| Crystal | Case | Method | Remark | Lower bound on the base-10 logarithm of the uptake rate on Rh(111) relative to SiOCH at 150 °C | log10(uptake rate on Rh(111) / uptake rate on SiOCH) at 150 °C, upper limit |
|---|---|---|---|---|---|
| bare Rh(111) versus methylated amorphous SiO2 (a model of SiOCH), with 2.8 Si-CH3 and 1.4 OH per nm² | initial uptake of bis(ethylcyclopentadienyl)ruthenium with no inhibitor, precursor at 10 Pa | transition-state theory on optB88-vdW//r²SCAN+rVV10 (no better than guessing on published processes) | r2SCAN+rVV10 missed its lab check on sticking probabilities; first steps on ideal surfaces, not a film's selectivity; one patch of a glass that a learned potential made; the limits are for a further step that takes 1 s or no time; the slab may have a lower form; this approach missed its lab check on selectivity; uptake on Rh(111) may be too high; uptake on SiOCH may be too high | 14.4 | 18.1 |